First-principles data

Calculations on the Nb-Ir-Sn compound Nb6IrSn in Pm-3 with DFT (r2SCAN) (remark: metallic, and in good metals electrons carry most of the heat) yield a K/G of 2.31, a compressional wave velocity of 5.54 km/s, a transverse speed of sound of 2.91 km/s, an average speed of sound of 3.25 km/s, a Debye temperature (Θ_D) of 371 K and a κ_min of 0.93 W/m-K.

With r²SCAN+rVV10 shifted to the HSE06 gap, we obtain for HfCl4 in P2/c a direct-transition absorption onset at α = 1 × 10⁴ cm⁻¹ of 5.35 eV, a calculated optical absorption onset relative to E_g of 0.15 eV, a direct-transition absorption onset at α = 10 × 10⁴ cm⁻¹ of 5.54 eV, an α_direct at λ = 589 nm of 0.00 per μm and a photovoltaic efficiency limit of a 0.5 μm film from direct optical transitions of 0.0 %.

Calculations on the Sr-Pt-Zn compound SrPt2Zn3 in P6/mmm with DFT (r2SCAN) yield a volume of 18.4 A^3/atom.

Calculations on Sn3Sb2Se in P2_1/c with r²SCAN+rVV10 yield a resistivity–mean free path product along the worst axis of 21.1 ×10⁻¹⁶ Ω m².

Calculations on the rubidium praseodymium telluride RbPrTe4 in P4/nbm with r²SCAN+rVV10 shifted to the HSE06 gap (remark: 4f levels left out) yield a calculated optical absorption onset relative to E_g of 1.07 eV, a direct-transition absorption onset at α = 10 × 10⁴ cm⁻¹ of 2.09 eV, an α_direct at λ = 589 nm of 13 per μm and a photovoltaic efficiency limit of a 0.5 μm film from direct optical transitions of 8.2 %.

With DFT (r2SCAN), we obtain for the Pt-In compound Pt3In2 in P6_3/mmc an elastic constant C11 of 286 GPa, an elastic constant C12 of 126 GPa, an elastic constant C13 of 75.7 GPa, an elastic constant C33 of 209 GPa and an elastic constant C44 of 43.8 GPa.

Calculations on the rubidium magnesium oxide Rb6MgO4 in P6_3mc with DFT (r2SCAN) yield a formation energy per atom of -1.41 eV atom⁻¹.

With r²SCAN+rVV10, we obtain for C8H12N6O3 in P-1 a splitting of the top two valence bands of 0.02 eV.

With DFT (r2SCAN), we obtain for LiScGeO4 in Pnma an electron effective mass for density of states calculations of 0.64 m0, a CB effective density of states at 300 K of 1.3e+19 per cm³, a splitting between the lowest and second-lowest conduction bands of 0.41 eV, an effective mass of a hole (m*_h) of 2.6 m0, a hole DOS mass m_dh of 5.1 m0 and a 300 K effective density of valence-band states N_V of 2.9e+20 per cm³.

Calculations on the potassium lead protactinium sulfide KPbPaS4 in Imma with r²SCAN+rVV10 yield a m*_h,∥c of 0.92 m0, a m_h* (∥ b) of 1.1 m0 and a hole effective mass along a of 1.9 m0.

With DFT (r2SCAN), we obtain for the Hf-Ni compound HfNi8 in I4/mmm a bulk modulus B of 205 GPa.

Calculations on the Y-Pd-Zn compound Y6Pd5Zn in Cmmm with DFT (r2SCAN) yield a mean atoms-in-molecules (AIM) charge on Y of 1.63 e, a mean atoms-in-molecules (AIM) charge on Pd of -1.72 e and a mean atoms-in-molecules (AIM) charge on Zn of -1.14 e.

With r²SCAN+U, we obtain for the cesium calcium neptunium chloride CsCaNpCl6 in P-31c an unsigned on-site spin magnetic moment (Np, w/ SOC) of 3.57 Bohr magnetons and a total spin magnetic moment with spin-orbit coupling of 3.88 μB per formula unit.

With DFT (r2SCAN), we obtain for the Ca-Ag-In compound Ca8AgIn2 in C2/m a V_zz(Ag) of -2.60 ×10²¹ V/m², a η_Q(Ag) of 0.65, a V_zz(In) of -8.21 ×10²¹ V/m², a η_Q(In) of 0.41, an In quadrupolar coupling magnitude of 153 MHz and a highest pure quadrupole resonance frequency of indium of 25.2 MHz.

Calculations on ordered Pd7Ga0.5Al0.5 in P4/mmm with DFT (r2SCAN) yield a R at λ = 450 nm of 60 %, a R at λ = 550 nm of 66 %, a R at λ = 633 nm of 69 % and a R at λ = 650 nm of 69 %.

Calculations on V2NiRh in P4/mmm with DFT (r2SCAN) yield a R at λ = 450 nm of 61 %, a R at λ = 550 nm of 65 %, a R at λ = 633 nm of 67 % and a R at λ = 650 nm of 67 %.

Calculations on the zirconium rhodium sulfide Zr6RhS2 in Pnnm with DFT (r2SCAN) yield a closest Zr–S contact distance of 2.65 Å and a closest Zr–Rh contact distance of 2.67 Å.

With DFT (r2SCAN), we obtain for Ba3Au3Zn8 in C2/m a CIE L* of 82, a CIELAB a* of 3, a colour coordinate b* of 2 and a CIELAB chroma C* of 3.

With DFT (r2SCAN), we obtain for Ir2(SO4)3 in R-3 a V_zz(S) of 1.58 ×10²¹ V/m², a η_Q(S) of 0.18, a S quadrupolar coupling magnitude of 2.66 MHz and a highest pure quadrupole resonance frequency of sulfur of 1.33 MHz.

With DFT (r2SCAN), we obtain for the tantalum molybdenum boride TaMoB3 in Cmcm a per-atom electron population of the occupied Ta(5d) states of 3.9, a tantalum 5d band centre (filled states only, Fermi level at zero) of -4.94 eV, a per-atom electron population of the occupied Mo(4d) states of 5.2, a molybdenum 4d band centre (filled states only, Fermi level at zero) of -3.77 eV, a per-atom electron population of the occupied B(2p) states of 2.5 and a boron 2p band centre (filled states only, Fermi level at zero) of -6.20 eV.

With DFT (r2SCAN), we obtain for Zr3GaCN in P-3m1 a ⟨V_Bader⟩(Zr) of 13.2 Å³, a ⟨V_Bader⟩(Ga) of 24.5 Å³, a ⟨V_Bader⟩(C) of 14.3 Å³ and a ⟨V_Bader⟩(N) of 12.8 Å³.

Calculations on Na3Sc2PaTe6 in C2/m with r²SCAN+rVV10 yield a ⟨V_Bader⟩(Na) of 9.9 Å³, a ⟨V_Bader⟩(Sc) of 12.4 Å³, a ⟨V_Bader⟩(Pa) of 23.5 Å³ and a ⟨V_Bader⟩(Te) of 46.2 Å³.

Calculations on CeFe2Cl8 in C2/m with r²SCAN+U+rVV10 yield a m_e* along c of 26 m0.

Calculations on YbCuSi in P63/mmc with DFT (r2SCAN) yield a net spin moment of 0.00 μ_B/atom.